DFT results

crystal  space group  system  functional  result
Ca₅Cu₄S₇  P3̄m1  -  DFT-r2SCAN  ρ_calc 3.66 g cm⁻³; E_compound − E_competing phases 14 meV/atom; crystal binding energy relative to isolated atoms 4.52 eV/atom
IrCu2Ag  P-3m1  no spin  DFT-r2SCAN  formation energy 0.1 eV/atom
Na₂HgZnBr₄  I4̄2m  -  DFT-r2SCAN  ρ_calc 3.92 g cm⁻³; E_compound − E_competing phases 105 meV/atom; crystal binding energy relative to isolated atoms 2.37 eV/atom
NiZrSe₅  I4/mmm  -  r2SCAN+rVV10  maximum local magnetic moment 0.86 μ_B; J_s 0.00 T; absolute value of the spin polarization at E_F 0.00 %; energy by which FM order is favored over the best competing order -79 meV per magnetic atom